orthorhombic CH3Cl3Sn (Pnma), at 2 GPa / HSE06+D3 / computed minimum vertical band gap: 5.153 eV